First-principles data

PBE run on MoAl5 (P6322), (10-10) surface, 4.3 Å film finished: work function = 4.40 eV
PBE run on Sb, (101̄1)-oriented slab, around 11 Å in thickness (remark: doubtful: a label or description may not fit the structure that was computed) finished: work function = 4.53 eV
LDA+U run on CuSnO2 (P4mm), sheet, 5 layers (remark: doubtful) finished: work function = 5.58 eV
PBEsol run on LaAu2 (P6/mmm), (10-11) surface, 13.5 Å film finished: work function = 3.36 eV